First-principles data

We ran HSE on substitutional Au paired with an interstitial C atom (Au_Si–C_i) in Si (charge -2, spin 1/2, about Cs symmetry, nucleus: Si with 4 Si at 2.34 to 2.36 Å, 3.23 Å from the atom with the most spin, mean of 2 alike) and found that its Voronoi atomic spin population ρ is 0.027 electrons, its spin-up minus spin-down s occupation in the atom's PAW sphere is 0.004 electrons, its site-projected net spin of p character (PAW sphere) is 0.009 electrons and its d-orbital spin population in the atom's PAW sphere is 0.001 electrons.